formula; space group; system; method; remark; result
LuGaO3; P3m1; -1.2% (0001) biaxial strain; PBEsol; doubtful; cell volume per atom 11.9 A^3/atom
GeSi5; P3m1; -; HSE06@PBE; -; computed bandgap 1.12 eV